First-principles data

Formula & Space group & System & Method & Remark & Result \\
\hline
m-HfO$_{2}$ & - & point defect Fe$_{\mathrm{i}}$, total magnetic moment 2 μB for q = 0 and 1 μB for q = -1 & HSE & the host also self-traps holes; such energies were too low in their lab check & vertical emission energy if radiative (hole capture at charge -1) 4.33 eV \\
Hf & P6$_{3}$/mmc, #194 & Pt_Hf at the (0001) I2 stacking fault & r²SCAN & not checked against measurements; a lower structure may be missing & segregation energy (on the site nearest the fault plane, negative if bound) -0.245 eV; segregation energy (on the lowest site near the fault, negative if bound) -0.292 eV \\
Y$_{2}$Si$_{2}$O$_{7}$ in the amorphous state & - & reaction Si-O + HF → Si-F + H-O of one molecule with one Si-O bond, 2 typical bonds, averaged & r2SCAN on r2SCAN+rVV10 geometries & barely checked against measurements; a learned potential made the glass; probably about 0.2 eV too low, to judge by coupled cluster on molecules; the search is unsure in glasses with a metal; many such bonds gave no path; at some sites a higher saddle may lie on the way; at some sites it includes the molecule's move from another atom, where it may react more easily; at some sites the H passes by way of another atom & activation barrier (from the molecule's lowest state beside the bond) 1.31 eV \\
wurtzite-structure ZnO containing 4.17 at.% lithium and 4.17 at.% scandium relative to total cations & - & stress-free, one Zn$_{44}$Li$_{2}$Sc$_{2}$O$_{48}$ SQS, most favourable unconstrained ferroelectric reversal path identified in a cell of 48 f.u. & HSE06 on r2SCAN+rVV10 geometries & not checked against measurements & switching barrier 50.4 meV per formula unit \\
intermediate 2 of the SiH$_{2}$(GeH$_{3}$)-GeH$_{3}$ + OH⁻ reaction in water (Si–Ge scission, cluster model of SiGe) & - & 1 further explicit water, etchant at 1 mol/L, associative path; at this point: with the bond broken and a new group on the center & B3LYP-D4/C-PCM & - & Si-Ge distance (bond to the leaving group) 4.098 Å; Si-O distance (new bond) 1.657 Å; angle between the new bond and the bond to the leaving group 89 degrees \\
Ga$_{3}$AlP$_{4}$ & P$\bar{4}$3m, #215 & point defect Ta$_{\mathrm{Ga}}$, atomically ordered alloy, each species in equilibrium with its pure elemental phase & rev-vdW-DF2 with HSE06 band edges & not checked against measurements & formation energy with Fermi level in mid gap 2.41 eV; most stable charge with Fermi level in mid gap 0.00 e \\
zinc-blende InP & - & (P$_{\mathrm{In}}$ + C$_{\mathrm{P}}$) complex, charge +1, C3v symmetry, local vibrational mode: the 2nd highest of 8 found about its light atoms, 2-fold degenerate & RPBE at r2SCAN's lattice & further local modes may be missing & harmonic wavenumber (64-site cell, one k-point) 450 cm-1 \\
TiSi$_{2}$ & Fddd, #70 & iridium diffusion by exchange with a vacancy, replacing titanium, with a titanium-site vacancy as its partner, axes labelled in order of increasing length a, b, c & r²SCAN & not checked against measurements; an upper bound; activation energies built on it missed their lab check & migration barrier (along [1-10]) 4.04 eV; upper bound on the migration barrier (in all three dimensions) 4.40 eV; top of the highest hop in which the guest moves (above the lowest guest-vacancy pair) 3.95 eV \\
isolated Ni adatom on strained Rh(111) (in-plane ε$_{xx}$ = ε$_{yy}$ = −1.5%) & - & - & r2SCAN+rVV10 & this method missed its lab check on metal adatoms; functionals disagree on its spin; the slab's magnetism may be an artefact & adsorption energy from the free atom (negative if bound) -3.777 eV \\
bare β-Si3N4(10-10) & - & etch step HBr(g) → Br (on 1 Si) + H (on 1 N) (HBr splitting its H-Br bond, starting over Si and N), 1.32 nm² cell & rev-vdW-DF2//r2SCAN+rVV10 & not checked against measurements; other bonds change too & energy of the same dissociation (from the separated reactants to its lowest product found, which may be bonded otherwise than in the equation) -3.98 eV \\
monoclinic ZrO$_{2}$ & P2$_{1}$/c, #14 & (Sc$_{\mathrm{Zr}}$ + C$_{\mathrm{O}}$) complex, charge 0, spin 1/2, on the O site with 3 Zr at a mean 2.09 Å, about C1 symmetry, nucleus: Sc with 6 O at 2.07 to 2.26 Å and 1 C at 2.30 Å, part of the defect, 2.3 Å from the atom with the most spin & PBEsol on HSE06 geometries & not checked against measurements; this charge is never the stable one & quadrupole coupling eQVzz/h of ⁴⁵Sc 16.1 MHz \\
bond scission SiH$_{3}$CH$_{3}$* → SiH$_{2}$CH$_{3}$* + H* on Ru/Si-terminated CsCl-structure RuSi(110) bearing 8.2 coadsorbed CH$_{3}$ per nm² & - & 0.97 nm² of surface per periodic cell & harmonic transition-state theory on optB88-vdW//rev-vdW-DF2 & the same calculation in rev-vdW-DF2 missed its lab check on clean surfaces' barriers; the surface itself rearranges; the layer rearranges into a higher form than its reference, and a lower one may exist & log10 of the forward rate constant in s⁻¹ (200 °C) 10.3; log10 of the forward rate constant in s⁻¹ (300 °C) 10.8; log10 of the forward rate constant in s⁻¹ (400 °C) 11.2; log10 of the backward rate constant in s⁻¹ (300 °C, per site at unit coverages) 8.5; log10 of the reaction probability per collision from the gas (300 °C, if the layer doesn't block it) -4.5 \\
cubic GaAs & - & (V$_{\mathrm{Ga}}$ + Zn$_{\mathrm{Ga}}$) complex, total magnetic moment 2 μB for q = 0 and 1 μB for q = -1 & DD-r2SCAN & the same atoms are lower as another defect; it has rearranged away from the named sites & mass-weighted displacement ΔQ between the charge states (0/-1) 13.53 amu^½ Å; largest displacement of an atom between the charge states (0/-1) 1.34 Å \\
alpha-Al2O3 & R-3c & La on Al's site next to Mg on Al's site, in its lowest form at each charge & HSE & not checked against measurements & change in formation energy at a hydrostatic volume change of -1.5% (charge -1, Fermi level at the valence band top) 534 meV; change in formation energy at a hydrostatic volume change of +1.5% (charge -1, Fermi level at the valence band top) -524 meV; change in formation energy at -2% biaxial strain in the (001) plane (charge -1, Fermi level at the valence band top) 1443 meV; change in formation energy at +2% biaxial strain in the (001) plane (charge -1, Fermi level at the valence band top) -1579 meV; change in formation energy at -1% strain under uniaxial stress along [100] in the most favourable orientation (charge -1, Fermi level at the valence band top) 233 meV; change in formation energy at +1% strain under uniaxial stress along [100] in the most favourable orientation (charge -1, Fermi level at the valence band top) -300 meV \\
the reaction Ru(acac)3* → Ru(acac)2* + acac* on Al-terminated RuAl(100) precovered with 22.3 Ru per nm² & - & 1.61 nm² cell, acac: acetylacetonate & harmonic transition-state theory on optB88-vdW//rev-vdW-DF2 & the same calculation in rev-vdW-DF2 missed its lab check on clean surfaces' barriers; the barrier may be too high, as the path starts above the reactants' lowest state; the search may have missed a lower arrangement of the layer; only an estimate, as no saddle converged; may be too fast, as any rise to the separated fragments isn't counted & log10 of the forward rate constant in s⁻¹ (200 °C) 8.8; log10 of the forward rate constant in s⁻¹ (300 °C) 9.6; log10 of the forward rate constant in s⁻¹ (400 °C) 10.1; log10 of the reaction probability per collision from the gas (300 °C) 0.0 \\
otherwise H-covered Si(110) & - & band of the Si-H stretch of SiH bonded to three Si (3 modes per cell) beside the reacting site before the step SiHCl3(g) → SiCl3* + H* (at two bonded surface atoms (bare Si and bare Si)), 1.3 nm² cell & GGA-PBEsol & not checked against measurements; rough, from few k-points & infrared intensity (per cell, summed over both in-plane directions) 210 km/mol \\
perovskite-type SrTiO$_{3}$ in which calcium replaces 4 of the strontium atoms and hafnium replaces 4 of the titanium atoms in 8 formula units & - & space group P1, single quasi-random configuration, relaxed stress-free cell, referred to pseudocubic axes a ≤ b ≤ c & r2SCAN+rVV10 & not checked against measurements; the perovskite cell's tilts and polarity may come from its cation order & mean bond angle at the anions that join octahedra 156.3 degrees; largest deviation of a cell angle from 90° 0.5 degrees \\
C_i at the asymmetric Σ17 61.9° (1 $\bar{5}$ 5)/($\bar{7}$ $\bar{1}$ 1) GB in fluorite CoSi$_{2}$ & - & site ranked 3 of 107 by stability with a machine-learned interatomic potential (1 = most stable), 0.99 solute atoms/nm² & GGA-PBEsol & not checked against measurements; may depend on the cell's size & segregation energy from its most stable site in bulk CoSi2 (negative if bound) -0.36 eV \\
amorphous 1:2:1 indium-gallium-zinc oxide & - & In atom (bonded to 5 O; 3.60 Å from the defect) at an O vacancy holding one H (charge -1; as H on metal; the missing O was bonded to 2 Ga and 1 Zn; nearest metals Ga at 1.4 Å, Ga at 2.1 Å, Zn at 2.6 Å, Ga at 2.9 Å and Ga at 3.1 Å) & LAK on r2SCAN geometries & such values missed their lab check, which had only other elements; a learned potential made the glass; it may ionize in a larger cell; metals trap two of the electrons, and in HSE06 such forms are almost never as stable as charge +1 & quadrupole coupling C_Q of ¹¹⁵In -94 MHz \\
HfZrO$_{4}$ & Pc, #7 & (Mg$_{\mathrm{Hf}}$ + C$_{\mathrm{O}}$) complex, polar orthorhombic phase, Hf and Zr in alternate (001) planes, charge -1, spin 1/2, on the O site with 2 Hf and 1 Zr at a mean 2.11 Å, about C1 symmetry, nucleus: O with 2 Hf at 2.06 to 2.38 Å and 2 Zr at 2.14 to 2.18 Å, 2.51 Å from the atom with the most spin & PBEsol on HSE06 geometries & - & isotropic ¹⁷O hyperfine coupling a -22.5 MHz; axial ¹⁷O hyperfine coupling b (A∥ = a + 2b) -5.23 MHz; quadrupole coupling eQVzz/h of ¹⁷O -1.25 MHz; net spin on the atom (in its Voronoi cell) 0.041 electrons \\
an O vacancy with added H near the interface of monoclinic HfO2(001) on amorphous SiO2 & - & 0.8 Å into the monoclinic HfO2 from interface 2 & r²SCAN & one site in one model; includes a wider rearrangement of the stack; not checked against measurements & binding energy (positive if bound) relative to a free H atom (charge -1 before and after) 3.47 eV; binding energy (positive if bound) relative to a free H atom (Fermi level at the CBM of monoclinic HfO2) 3.47 eV \\
reaction SiH$_{4}$* + Cl* -> SiH$_{3}$* + HCl* on silicon-terminated Mo$_{3}$Si(110) precovered with 8.9 Cl/nm² & - & 1.35 nm² of surface per periodic cell & rev-vdW-DF2 & not checked against measurements; the layer rearranges into a higher form than its reference, and a lower one may exist & reaction energy (each species adsorbed separately) 0.45 eV \\
4H-SiC & P63mc & Si on C's site next to interstitial F, 4H polytype, charge +3, on the C site with 4 Si at 1.89 Å, atom: F with 2 Si at 1.72 to 1.74 Å, part of the defect & r²SCAN & - & Bader charge of F (ground state) -0.97 e \\
Ta$_{4}$N$_{5}$ & I4/m, #87 & manganese diffusing interstitially & r²SCAN & - & Bader charge of Mn (at the transition state) 1.00 e; magnetic moment of Mn (at the transition state) 3.14 μB; relaxation volume (at the transition state) 13.9 Å³; shortest Mn-N distance (at the transition state) 1.98 Å; shortest Mn-Ta distance (at the transition state) 2.54 Å \\
cubic Y$_{2}$O$_{3}$ & Ia$\bar{3}$, #206 & (Hf$_{\mathrm{Y}}$ + F$_{\mathrm{O}}$) complex, charge -1, spin 1/2, on the Y site with 6 O at a mean 2.28 Å, about C1 symmetry, nucleus: Y with 6 O at 2.24 to 2.39 Å, 3.77 Å from the atom with the most spin & PBEsol on HSE06 geometries & hardly checked against measurements for such a metal; the orbital term is left out, and may be large; the isotropic part lacks core polarization & isotropic ⁸⁹Y hyperfine coupling a -27.7 MHz; axial ⁸⁹Y hyperfine coupling b (A∥ = a + 2b) -2.85 MHz \\
Sn(NMe2)4 adsorbed on a free monolayer of WS2 & - & molecular adsorbate, areal density 0.72 nm⁻² & r2SCAN+rVV10 & - & shortest nonbonded distance from adsorbate H to surface S 2.80 Å; largest change in Sn-N bond length on adsorption 0.010 Å \\
bare (110)-oriented RuO$_{2}$ surface & - & ordered monolayer of the amine C12H27N (R-NH2 → RNH2*, R = dodecyl), surface density 3.4 molecules per nm², 2 in each cell & r2SCAN+rVV10 on rev-vdW-DF2 geometries & this kind of calculation missed its lab check; r2SCAN+rVV10's magnetism here may be an artefact; such changes were mostly too negative; without spin, though the layer may be magnetic & change in work function on coating -1.85 eV \\
amorphous indium-zinc oxide (1:2 In:Zn) & - & Zn atom (bonded to 5 O; 3.60 Å from the defect) at interstitial H (charge -1; as a hydroxyl; nearest metals Zn at 2.4 Å, Zn at 2.5 Å, In at 2.9 Å, Zn at 3.0 Å and In at 3.1 Å) & LAK on r2SCAN geometries & such values missed their lab check; a learned potential made the glass; it may ionize in a larger cell; metals trap two of the electrons, and in HSE06 such forms are almost never as stable as charge +1; includes a lasting rearrangement of the glass & quadrupole coupling C_Q of ⁶⁷Zn -14.7 MHz \\
rutile GeO$_{2}$ (P42/mnm) containing 1.5×10²¹ cm⁻³ substitutional Ti on Ge sites (4.17% site fraction) & - & periodic charge-neutral doping, pristine r2SCAN lattice constants, SOC not included & HSE06 on r2SCAN geometries & not checked against measurements & number of free carriers per dopant in the host's bands 0.00; theoretical band gap of the undoped host 3.720 eV; theoretical gap between the doped cell's filled and empty bands (at the sampled k-points) 3.909 eV \\
perovskite SrZrO$_{3}$ with 2 substitutional Nb_Zr and 1 V_Sr in 8 formula units & - & lowest-energy configuration found, zero stress, space group P1 & GGA-PBEsol & not checked against measurements & lowest zone-center optical phonon (39-atom cell, no LO-TO splitting) 68 cm-1; highest zone-center optical phonon (39-atom cell, no LO-TO splitting) 815 cm-1 \\
wurtzite AlN & P63mc & B on Al's site, neutral & PBEsol (partly with r2SCAN force constants) + T-matrix & not checked against measurements & lowest resonant phonon-scattering frequency (sharp or broad, from the scattering phase shifts) 9.1 THz \\
hydroxylated hexagonal La$_{2}$O$_{3}$(0001) at a coverage of 10.0 OH per nm² & - & reaction OH* + NH3 → NH2* + H2O (surface group's replacement), cell cross-section 1.20 nm² parallel to the surface & r2SCAN+rVV10 & - & zero-point correction to the adsorption energy before reaction 0.09 eV \\